Within r2SCAN, Ir substituting for Pt in PtMn in P4/mmm (1 in 16) is found to have a total spin moment ms of the cell of 0.000 Bohr magnetons.

Within PBEsol, a neutral missing Ca atom in CaAlB3O7 in Cmme (48-atom host supercell) is found to have a total spin moment ms of the cell of 2 Bohr magnetons and a max. atomic spin moment ms of 0.151 Bohr magnetons.

Substitutional Mg on the Cu site in SrCuTaS4 in P2_1/m (substituted fraction x = 1/4) was studied in optB88-vdW, where its total spin moment ms of the cell equals 0.999 Bohr magnetons and its max. atomic spin moment ms equals 0.437 Bohr magnetons.

A neutral Ga vacancy (site 2 of 4) in In4Ga4Se7Te in P1 (32-atom cell) was studied in rVV10 (remark: doubtful: the moment doesn't fit the electron count, so bands are partly filled on this k-mesh), where its total spin moment ms of the cell equals 0.519 Bohr magnetons and its max. atomic spin moment ms equals 0.066 Bohr magnetons.